{"formula": "gaseous Si(SiH3)F⁻", "case": "doublet, anion of: fluoro(silyl)silicon", "xc": "ωB97X-D3(BJ)", "charge of the central silicon atom in the Hirshfeld scheme [e]": -0.33, "Hirshfeld charge on SiH3 [e]": -0.37, "charge on the F atom from Hirshfeld population analysis (HPA) [e]": -0.30, "Hirshfeld spin population on the central Si atom": 0.76, "spin population on the SiH3 fragment from Hirshfeld analysis": 0.18, "Hirshfeld atomic spin population of fluorine": 0.06}
{"formula": "gaseous SiCl(OSiH3)⁻", "case": "doublet, anion of: chloro(siloxo)silicon", "xc": "ωB97X-D3(BJ)", "charge of the central silicon atom in the Hirshfeld scheme [e]": -0.23, "charge on the Cl atom from Hirshfeld population analysis (HPA) [e]": -0.34, "Hirshfeld charge on the siloxo ligand [e]": -0.43, "Hirshfeld spin population on the central Si atom": 0.83, "Hirshfeld atomic spin population of chlorine": 0.07, "Hirshfeld spin population on the siloxo ligand": 0.10}